Computed values

compound	space group	case	functional	remark	result
ordered Zr0.5Ti0.5Si	P21/m, No. 11	(010) biaxial strain, ε∥ = +1%, ε⊥ = 0	DFT (PBEsol)	-	density of states within about 0.2 eV of the Fermi level 0.327 states/eV per atom
CaCu5	P6/mmm, No. 191	-	PBE+D3(BJ)	-	density of states within about 0.2 eV of the Fermi level 0.421 states/eV per atom
CrTiN2	P63/mmc, No. 194	-	DFT (r2SCAN)	doubtful	density of states within about 0.2 eV of the Fermi level 0.117 states/eV per atom; spin polarisation near the Fermi level 14.92 %
VMoSe5	I4mm, No. 107	-	vdW-DF-C09	-	density of states within about 0.2 eV of the Fermi level 0.699 states/eV per atom
ordered Sn0.1Si0.4Ge0.5	R3m, No. 160	-	TPSS	-	density of states within about 0.2 eV of the Fermi level 0.061 states/eV per atom
Ti2NbVN4	C2/m, No. 12	-	DFT (PBE)	-	density of states within about 0.2 eV of the Fermi level 0.473 states/eV per atom
Na2Ta2P3Cl3	Amm2, No. 38	-	DFT (LDA)	-	density of states within about 0.2 eV of the Fermi level 0.399 states/eV per atom
Ni2PCl	P3m1	-	DFT (r2SCAN)	-	density of states within about 0.2 eV of the Fermi level 0.911 states/eV per atom; spin polarisation near the Fermi level -67.84 %; largest spin moment on one atom 0.800 μB
Co2Si	P63/mmc	at 10 GPa	DFT (PBE)	-	density of states within about 0.2 eV of the Fermi level 0.864 states/eV per atom
ThCr2Si2-type KNi2Se2	I4/mmm, No. 139	at a pressure of 1.5 GPa	DFT (r2SCAN)	-	density of states within about 0.2 eV of the Fermi level 1.052 states/eV per atom
Pd2GeSi	P21	-1.6% biaxial strain in the (001) plane	rev-vdW-DF2	-	density of states within about 0.2 eV of the Fermi level 0.289 states/eV per atom
ZrMo3C2N2	P-3m1, No. 164	+1% (11-20) biaxial strain	DFT (PBEsol)	-	density of states within about 0.2 eV of the Fermi level 0.362 states/eV per atom; energy relative to the unstrained cell 4.065 meV/atom; mean in-plane stress, positive in tension 6.179 GPa